Compound, Symmetry, Functional, DOS within ~0.2 eV of E_F [states/eV per atom]
TaAs (tantalum arsenide), No. 189, LDA, 0.380